Computed values

r2SCAN+rVV10 gives the reaction Hf-O + HF → Hf-F + H-O of one molecule with one Hf-O bond in a-HfO₂ (at one 2.08 Å bond picked for a low transition state, with the attacked Hf bonded to 6 O, and the leaving O to 3 Hf at angles of 106° and 147° to the bond, before the molecule comes) (remark: a learned potential made the glass) a Bader effective charge of the Hf being attacked of 2.65 e and a partial charge (Bader) on the leaving O of -1.31 e.

r2SCAN+rVV10 predicts that the reaction Hf-N + NH3 → Hf-NH2 + H-N of one molecule with one Hf-N bond in a-Hf₂Si₂O₅N₂ (at one 2 Å bond picked as typical, with the attacked Hf bonded to 5 O and 1 N, and the leaving N to 2 Si and 1 Hf at angles of 100° and 139° to the bond, before the molecule comes) (remark: a learned potential made the glass) has a Bader effective charge of the Hf being attacked of 2.53 e and a partial charge (Bader) on the leaving N of -2.10 e.

r2SCAN+rVV10 predicts that the reaction Hf-O + H2O → Hf-OH + H-O of one molecule with one Hf-O bond in a-HfSiO₄ (at one 2.24 Å bond picked as typical, with the attacked Hf bonded to 6 O, and the leaving O to 1 Si and 2 Hf at angles of 104° and 127° to the bond, in the product) (remark: a learned potential made the glass; other bonds change too; the attacked bond doesn't fully break) has a Bader effective charge of the Hf being attacked of 2.66 e, a partial charge (Bader) on the leaving O of -1.48 e, a Bader charge of the oxygen from the molecule of -1.31 e and a Bader effective charge of the H atom that undergoes transfer of 0.69 e.

r2SCAN+rVV10 predicts that the reaction Hf-O + H2O → Hf-OH + H-O of one molecule with one Hf-O bond in a-HfAl₂O₅ (at one 2.08 Å bond picked as typical, with the attacked Hf bonded to 7 O, and the leaving O to 1 Al and 3 Hf at angles of 100°, 100° and 115° to the bond, before the molecule comes) (remark: a learned potential made the glass) has a Bader effective charge of the Hf being attacked of 2.62 e and a partial charge (Bader) on the leaving O of -1.38 e.